First-principles data

The Ir_Si defect in β-silicon nitride (charge -1, spin 1, about Cs symmetry, nucleus: Si with 4 N at 1.67 to 1.79 Å, 2.8 Å from the atom with the most spin) was studied in HSE06 (remark: the ground state is unsure; the isotropic part lacks core polarization), where its principal ²⁹Si hyperfine value (smallest in size) equals 2.86 MHz, its principal ²⁹Si hyperfine value (middle in size) equals 5.07 MHz and its principal ²⁹Si hyperfine value (largest in size) equals 5.36 MHz.
The complex formed by a C vacancy and vanadium on the Si site in 4H-silicon carbide (4H polytype, charge +1, spin 1, on the hexagonal site of C and the hexagonal site of Si, about C3v symmetry, nucleus: Si with 4 C at 1.88 to 1.89 Å, 3.28 Å from the atom with the most spin, mean of 3 alike) was studied in HSE06 (remark: the isotropic part lacks core polarization), where its principal ²⁹Si hyperfine value (smallest in size) equals -7.90 MHz, its principal ²⁹Si hyperfine value (middle in size) equals -7.96 MHz and its principal ²⁹Si hyperfine value (largest in size) equals -10.3 MHz.
Bi on Si's site next to interstitial Si in diamond cubic Si (Fd-3m) (charge 0, spin 1/2, about Cs symmetry, nucleus: Si with 3 Si at 2.29 to 2.34 Å and 1 Bi at 2.53 Å, part of the defect, 2.53 Å from the atom with the most spin) was studied in HSE06 (remark: the isotropic part lacks core polarization), where its principal ²⁹Si hyperfine value (smallest in size) equals 5.23 MHz, its principal ²⁹Si hyperfine value (middle in size) equals 7.90 MHz and its principal ²⁹Si hyperfine value (largest in size) equals 10.3 MHz.
Zr_Si-S_O in quartz (silica) (P3_221, #154) (charge -1, spin 1/2, about C1 symmetry, nucleus: Si with 3 O at 1.63 Å and 1 S at 2.02 Å, 3.37 Å from the atom with the most spin) was studied in HSE06 (remark: the isotropic part lacks core polarization), where its principal ²⁹Si hyperfine value (smallest in size) equals 3.04 MHz, its principal ²⁹Si hyperfine value (middle in size) equals 3.70 MHz and its principal ²⁹Si hyperfine value (largest in size) equals -3.92 MHz.
Within HSE06, the Co_Si defect in zincblende Si0.5Ge0.5 (an ordered alloy, charge -1, spin 1, about Cs symmetry, nucleus: Si with 4 Ge at 2.39 to 2.41 Å, 3.96 Å from the atom with the most spin) (remark: the isotropic part lacks core polarization) is found to have a principal ²⁹Si hyperfine value (smallest in size) of -7.47 MHz, a principal ²⁹Si hyperfine value (middle in size) of -8.11 MHz and a principal ²⁹Si hyperfine value (largest in size) of -10.3 MHz.
Sr_Hf-Si_Hf in monoclinic hafnium oxide (P2_1/c, #14) (charge -1, spin 1/2, about C1 symmetry, nucleus: Si with 5 O at 1.67 to 1.84 Å, part of the defect, 3.0 Å from the atom with the most spin) was studied in HSE06 (remark: this charge is never the stable one; the isotropic part lacks core polarization), where its principal ²⁹Si hyperfine value (smallest in size) equals 18.4 MHz, its principal ²⁹Si hyperfine value (middle in size) equals 19.5 MHz and its principal ²⁹Si hyperfine value (largest in size) equals 20.2 MHz.
Vanadium on the Hf site in hafnon (hafnium silicate) (charge -2, spin 3/2, about C2v symmetry, nucleus: Si with 4 O at 1.60 to 1.64 Å, 3.73 Å from the atom with the most spin, mean of 2 alike) was studied in HSE06 (remark: the isotropic part lacks core polarization), where its principal ²⁹Si hyperfine value (smallest in size) equals -4.68 MHz, its principal ²⁹Si hyperfine value (middle in size) equals -4.88 MHz and its principal ²⁹Si hyperfine value (largest in size) equals -6.20 MHz.